Calculated properties

r2SCAN run on CsMo₃S₃ (P6₃/m) finished: enthalpy of formation = -0.98 eV per atom
r2SCAN run on Pt₄InBi₃ (P6̄m2) finished: density ρ = 14.19 g cm⁻³, energy above the lowest-energy combination of other phases = 12 meV per atom, atomisation energy per atom = 4.36 eV per atom, DOS(E_F) = 0.40 per eV per atom
r2SCAN run on Nb₂V₂C₃ (C2/m) finished: enthalpy of formation = -0.66 eV per atom
r2SCAN run on Sr₂MgH₄F₂ (I4/mmm) finished: density ρ = 3.16 g cm⁻³, energy above the lowest-energy combination of other phases = 143 meV per atom, atomisation energy per atom = 3.42 eV per atom
r2SCAN run on SnWMo₂O₈ (P1̄) finished: magnetic moment = 0.00 μB per atom
r2SCAN run on Pd₄Be₇Si (R3̄m) finished: enthalpy of formation = -0.40 eV per atom
r2SCAN+rVV10 run on L12 ZrIr3 (Pm-3m), (111) surface finished: work function φ = 4.80 eV
r2SCAN run on Fe₄CoNi (P3̄m1) finished: average volume per atom = 11.5 Å³/atom
r2SCAN+rVV10 run on (303̄1) AcIn₃ surface (P6₃/mmc) finished: surface energy σ = 0.92 J m-2
r2SCAN run on (001) FeNiBe₂ surface (P4/mmm) finished: surface energy σ = 2.37 J m-2
HSEsol run on stannite Ag2CdGeSe4 (I-42m) finished: average volume per atom = 25.6 Å³/atom
r2SCAN+U run on Lu₂MoO₆ (C2/c) finished: average volume per atom = 12.2 Å³/atom